First-principles data

Mg2TiNbO5N (P1) | HISS | calculated HISS band gap 4.90 eV | calculated excess of the smallest direct bandgap over the fundamental bandgap at the HISS level 0.08 eV